HSE06 ΔSCF on r2SCAN+rVV10 geometries run on surface of dried amorphous SiO2, with exposed Si atoms under strain and 1.4 free OH per square nanometre, C atom (in C2H6N; bonded to 3 H and N; one of 2 alike) of reacted SiH(NMe2)3 (split into C4H13N2Si (on O) and C2H6N (on Si)), 0.69 nm⁻² coverage (remark: not checked against measurements; one small patch, and a learned potential made the glass; the surface is metastable, as it has a lower form; other products may be lower) finished: core-level C 1s binding-energy shift (relative to C bonded to 3 H and N in gaseous SiH(NMe2)3) = 0.46 eV
r2SCAN + one-dimensional multiphonon theory with HSE06 coupling run on monoclinic HfO2 (space group No. 14), Rh substituting for Hf (Rh_Hf), total magnetic moment 1 μB for q = -2 and 0 μB for q = -3, metastable configuration at q = -3 (remark: a lower electronic state was found; one vibration describes it poorly; depends on where the coupling is taken; such values missed their lab check badly, and real capture can be far faster) finished: direct multiphonon capture cross-section at 300 K (electron capture at charge -2) = 1.6e-22 cm²
r2SCAN run on non-crystalline InGaZnO4 formed by cooling at 270 kelvin per picosecond, Zn atom (bonded to 3 O at 1.84 to 1.97 Å), defect-free quenched configuration #3 (remark: such values missed their lab check; a learned potential made the glass) finished: quadrupole coupling C_Q of ⁶⁷Zn = 47.3 MHz, field-gradient asymmetry η = 0.44
rev-vdW-DF2//r2SCAN+rVV10 run on bare Cu(111) slab, full inhibitor layer of 3-hexyne (bound by hexyne → C6H9* + ½ H2), 1.48 nm² slab cell, inhibitor loading 2.7 molecules/nm² (remark: r2SCAN+rVV10 missed its lab check on layers' densities and losses) finished: mean reaction energy per molecule = -0.41 eV, reaction energy of putting back the most weakly held molecule = -0.18 eV
rev-vdW-DF2 run on Ru(CH3C(O)CHC(CH2)O)(acac)2 adsorbed on Ru(10-15), acac: acetylacetonate (remark: this method missed its lab check) finished: formation energy (against Ru(s), CH4(g), H2O(g) and H2(g)) = 11.29 eV
rev-vdW-DF2 run on Mo(321) with adsorbed CHC(C)O (remark: this method missed its lab check) finished: formation energy (against CH4(g), H2O(g) and H2(g)) = 1.97 eV
DD-r2SCAN run on Si-I, Rh interstitial (Rh_i), net spin moment: 1 μB for charge 0, 0 μB for charge -1 finished: mass-weighted displacement ΔQ between the charge states (0/-1) = 4.16 amu^½ Å, largest displacement of an atom between the charge states (0/-1) = 0.39 Å
HISS run on H2O impurity (one molecule, intact or as two OH) in amorphous 1:1:4 In-Ga-Zn oxide, mean over sites beside voids, Fermi level at the conduction band minimum, against water vapour (remark: a learned potential made the glass; not checked against measurements, and a related check on crystals missed; without dispersion) finished: formation energy (charge 0, as two hydroxyls) = -1.27 eV, formation energy (charge 0, as a whole molecule) = -0.48 eV